Computed values

Crystal; Space group; Case; Theory; Remark; Electron effective mass m* [m₀]
vacancy-ordered double perovskite K2TiCl6; Fm-3m; -; PBEsol; doubtful; 2.07
Zn3InAlO6; R3m; uniaxial [11-20] strain of +0.75%; PBE; -; 0.23
InB7N8; Cmm2; -; rev-vdW-DF2; -; 0.75
BaPbHf2O6; P4/mmm; -; PBE; -; 0.63
SiGe; I-4m2; -; RPBE; -; 0.28
Sc2InN3; P-3m1; +1% uniaxial strain along [0001]; PBE; -; 0.52
Cd4ZnSe5; I-4m2; uniaxial [001] strain of +1.6%; r²SCAN; -; 0.10
InAlN2; Cm; +2.4% uniaxial strain along [010]; r²SCAN; -; 0.19